When C on O's site next to Si on Zr's site in monoclinic ZrO2 (P21/c) (charge +1, spin 1/2, on the O site with 4 Zr at a mean 2.21 Å, about C1 symmetry, nucleus: Zr with 7 O at 2.02 to 2.41 Å, 3.39 Å from the atom with the most spin) is calculated with HSE06 (remark: this charge is never the stable one; the isotropic part is numerically unsure by about 3 MHz; the isotropic part lacks core polarization), the principal ⁹¹Zr hyperfine value (smallest in size) is -4.53 MHz, the principal ⁹¹Zr hyperfine value (middle in size) is -4.64 MHz and the principal ⁹¹Zr hyperfine value (largest in size) is -9.62 MHz.